First-principles data

G0W0 with spin-orbit coupling predicts that RbRhSe2 (space group R-3m) has a calculated energy gap of 1.46 eV.